amorphous Zn70Sn30 oxide; r²SCAN+rVV10 (remark: a learned potential made the glass); amorphous limit of thermal conductivity (Cahill–Pohl) at 300 K: 0.97 W/mK; Cahill–Pohl κ$_{min}$(T → ∞): 1.1 W/mK; v$_{L}$: 5.24 km s⁻¹; transverse sound speed c$_{T}$: 2.59 km s⁻¹
amorphous Al$_{31.7}$Hf$_{6.9}$O$_{61.4}$; r²SCAN+rVV10 (remark: a learned potential made the glass); amorphous limit of thermal conductivity (Cahill–Pohl) at 300 K: 1.3 W/mK; Cahill–Pohl κ$_{min}$(T → ∞): 1.6 W/mK; v$_{L}$: 6.92 km s⁻¹; transverse sound speed c$_{T}$: 3.72 km s⁻¹
amorphous Sn$_{25.6}$W$_{4.2}$Ga$_{2.6}$O$_{67.6}$; r²SCAN+rVV10 (remark: a learned potential made the glass); amorphous limit of thermal conductivity (Cahill–Pohl) at 300 K: 0.88 W/mK; Cahill–Pohl κ$_{min}$(T → ∞): 0.98 W/mK; v$_{L}$: 4.77 km s⁻¹; transverse sound speed c$_{T}$: 2.51 km s⁻¹
amorphous Si–Al–O–N (34.8 at.% Si, 2.6 at.% Al, 40.7 at.% O and 21.9 at.% N); r²SCAN+rVV10 (remark: a learned potential made the glass); amorphous limit of thermal conductivity (Cahill–Pohl) at 300 K: 1.3 W/mK; Cahill–Pohl κ$_{min}$(T → ∞): 1.6 W/mK; v$_{L}$: 7.54 km s⁻¹; transverse sound speed c$_{T}$: 4.40 km s⁻¹
amorphous Hf$_{22.2}$Mg$_{16.7}$O$_{61.1}$; r²SCAN+rVV10 (remark: a learned potential made the glass); amorphous limit of thermal conductivity (Cahill–Pohl) at 300 K: 1.0 W/mK; Cahill–Pohl κ$_{min}$(T → ∞): 1.1 W/mK; v$_{L}$: 5.25 km s⁻¹; transverse sound speed c$_{T}$: 2.74 km s⁻¹
amorphous In$_{30.8}$Ga$_{7.3}$Zn$_{2.4}$O$_{59.5}$; r²SCAN+rVV10 (remark: a learned potential made the glass); amorphous limit of thermal conductivity (Cahill–Pohl) at 300 K: 0.89 W/mK; Cahill–Pohl κ$_{min}$(T → ∞): 0.99 W/mK; v$_{L}$: 4.94 km s⁻¹; transverse sound speed c$_{T}$: 2.45 km s⁻¹
amorphous SiC$_{0.667}$ (ρ = 2.644 g/cm³); r²SCAN+rVV10 (remark: a learned potential made the glass); amorphous limit of thermal conductivity (Cahill–Pohl) at 300 K: 1.5 W/mK; Cahill–Pohl κ$_{min}$(T → ∞): 2.1 W/mK; v$_{L}$: 9.41 km s⁻¹; transverse sound speed c$_{T}$: 5.94 km s⁻¹
amorphous Ti$_{12.1}$Zr$_{10.5}$Nb$_{9.2}$O$_{68.2}$; r²SCAN+rVV10 (remark: a learned potential made the glass); amorphous limit of thermal conductivity (Cahill–Pohl) at 300 K: 1.1 W/mK; Cahill–Pohl κ$_{min}$(T → ∞): 1.3 W/mK; v$_{L}$: 5.88 km s⁻¹; transverse sound speed c$_{T}$: 3.08 km s⁻¹
amorphous Hf$_{25.9}$Al$_{6.5}$Nb$_{1.7}$O$_{65.9}$; r²SCAN+rVV10 (remark: a learned potential made the glass); amorphous limit of thermal conductivity (Cahill–Pohl) at 300 K: 0.95 W/mK; Cahill–Pohl κ$_{min}$(T → ∞): 1.1 W/mK; v$_{L}$: 5.03 km s⁻¹; transverse sound speed c$_{T}$: 2.55 km s⁻¹
amorphous Hf$_{23.3}$Al$_{12}$O$_{64.7}$; r²SCAN+rVV10 (remark: a learned potential made the glass); amorphous limit of thermal conductivity (Cahill–Pohl) at 300 K: 1.0 W/mK; Cahill–Pohl κ$_{min}$(T → ∞): 1.1 W/mK; v$_{L}$: 5.12 km s⁻¹; transverse sound speed c$_{T}$: 2.78 km s⁻¹
amorphous In$_{27.4}$Sn$_{6.9}$Al$_{4.2}$O$_{61.4}$; r²SCAN+rVV10 (remark: a learned potential made the glass); amorphous limit of thermal conductivity (Cahill–Pohl) at 300 K: 0.90 W/mK; Cahill–Pohl κ$_{min}$(T → ∞): 1.0 W/mK; v$_{L}$: 5.02 km s⁻¹; transverse sound speed c$_{T}$: 2.48 km s⁻¹
amorphous Ti57Zr23Pb20 oxide; r²SCAN+rVV10 (remark: a learned potential made the glass); amorphous limit of thermal conductivity (Cahill–Pohl) at 300 K: 0.91 W/mK; Cahill–Pohl κ$_{min}$(T → ∞): 1.0 W/mK; v$_{L}$: 4.94 km s⁻¹; transverse sound speed c$_{T}$: 2.57 km s⁻¹
amorphous Ta$_{13.7}$Zr$_{13.7}$Y$_{4.5}$O$_{68.2}$; r²SCAN+rVV10 (remark: a learned potential made the glass); amorphous limit of thermal conductivity (Cahill–Pohl) at 300 K: 0.91 W/mK; Cahill–Pohl κ$_{min}$(T → ∞): 1.0 W/mK; v$_{L}$: 4.83 km s⁻¹; transverse sound speed c$_{T}$: 2.58 km s⁻¹
amorphous Hf–Si–O–N (23.1 at.% Hf, 14.1 at.% Si, 39.6 at.% O and 23.2 at.% N); r²SCAN+rVV10 (remark: a learned potential made the glass); amorphous limit of thermal conductivity (Cahill–Pohl) at 300 K: 0.98 W/mK; Cahill–Pohl κ$_{min}$(T → ∞): 1.1 W/mK; v$_{L}$: 5.13 km s⁻¹; transverse sound speed c$_{T}$: 2.75 km s⁻¹
amorphous GeSiSe (atomic ratio Ge:Si:Se = 43:24:33); r²SCAN+rVV10 (remark: a learned potential made the glass; its conductivities tend to be high); amorphous limit of thermal conductivity (Cahill–Pohl) at 300 K: 0.53 W/mK; Cahill–Pohl κ$_{min}$(T → ∞): 0.56 W/mK; v$_{L}$: 3.91 km s⁻¹; transverse sound speed c$_{T}$: 2.28 km s⁻¹
amorphous Si$_{23.4}$P$_{5.9}$Y$_{3.6}$O$_{67.1}$; r²SCAN+rVV10 (remark: a learned potential made the glass); amorphous limit of thermal conductivity (Cahill–Pohl) at 300 K: 0.96 W/mK; Cahill–Pohl κ$_{min}$(T → ∞): 1.1 W/mK; v$_{L}$: 5.25 km s⁻¹; transverse sound speed c$_{T}$: 3.08 km s⁻¹
amorphous Al$_{33.1}$La$_{3.1}$Si$_{3.1}$O$_{60.6}$; r²SCAN+rVV10 (remark: a learned potential made the glass); amorphous limit of thermal conductivity (Cahill–Pohl) at 300 K: 1.3 W/mK; Cahill–Pohl κ$_{min}$(T → ∞): 1.7 W/mK; v$_{L}$: 7.22 km s⁻¹; transverse sound speed c$_{T}$: 3.98 km s⁻¹
amorphous Al80Zr20 oxide; r²SCAN+rVV10 (remark: a learned potential made the glass); amorphous limit of thermal conductivity (Cahill–Pohl) at 300 K: 1.3 W/mK; Cahill–Pohl κ$_{min}$(T → ∞): 1.7 W/mK; v$_{L}$: 7.27 km s⁻¹; transverse sound speed c$_{T}$: 3.89 km s⁻¹
amorphous Hf$_{28.2}$Y$_{3.4}$La$_{2.7}$O$_{65.6}$; r²SCAN+rVV10 (remark: a learned potential made the glass); amorphous limit of thermal conductivity (Cahill–Pohl) at 300 K: 0.89 W/mK; Cahill–Pohl κ$_{min}$(T → ∞): 0.98 W/mK; v$_{L}$: 4.74 km s⁻¹; transverse sound speed c$_{T}$: 2.44 km s⁻¹
amorphous Sb5Se87Te8; r²SCAN+rVV10 (remark: a learned potential made the glass; its conductivities tend to be high); amorphous limit of thermal conductivity (Cahill–Pohl) at 300 K: 0.23 W/mK; Cahill–Pohl κ$_{min}$(T → ∞): 0.23 W/mK; v$_{L}$: 2.01 km s⁻¹; transverse sound speed c$_{T}$: 1.08 km s⁻¹
amorphous Si–Y–O–N (36.2 at.% Si, 4 at.% Y, 22.1 at.% O and 37.6 at.% N); r²SCAN+rVV10 (remark: a learned potential made the glass); amorphous limit of thermal conductivity (Cahill–Pohl) at 300 K: 1.4 W/mK; Cahill–Pohl κ$_{min}$(T → ∞): 1.8 W/mK; v$_{L}$: 7.96 km s⁻¹; transverse sound speed c$_{T}$: 4.57 km s⁻¹
amorphous Si36Al35Hf29 oxynitride with 20% N; r²SCAN+rVV10 (remark: a learned potential made the glass); amorphous limit of thermal conductivity (Cahill–Pohl) at 300 K: 1.1 W/mK; Cahill–Pohl κ$_{min}$(T → ∞): 1.3 W/mK; v$_{L}$: 5.83 km s⁻¹; transverse sound speed c$_{T}$: 3.24 km s⁻¹
amorphous GeSbTeS (atomic ratio Ge:Sb:Te:S = 24:8:18:50); r²SCAN+rVV10 (remark: a learned potential made the glass; its conductivities tend to be high); amorphous limit of thermal conductivity (Cahill–Pohl) at 300 K: 0.31 W/mK; Cahill–Pohl κ$_{min}$(T → ∞): 0.32 W/mK; v$_{L}$: 2.56 km s⁻¹; transverse sound speed c$_{T}$: 1.41 km s⁻¹
amorphous Hf–Sc–O–N (33.6 at.% Hf, 3.3 at.% Sc, 44.8 at.% O and 18.3 at.% N); r²SCAN+rVV10 (remark: a learned potential made the glass); amorphous limit of thermal conductivity (Cahill–Pohl) at 300 K: 0.93 W/mK; Cahill–Pohl κ$_{min}$(T → ∞): 1.0 W/mK; v$_{L}$: 4.94 km s⁻¹; transverse sound speed c$_{T}$: 2.60 km s⁻¹